Task: estimate the r2SCAN+rVV10 result for the etch step (*O)2SiF2 + COF2(g) → (*O)SiF3 + *OCOF (COF2 breaking the Si-O back bond) on OH-terminated α-quartz SiO2(0001) (geminal silanols, 9.7 OH/nm²) (1.44 nm² slab model) (remark: charges from the smooth valence density).
Answer: q_Bader summed over the atoms from the gas (adsorbed product state) -0.27 e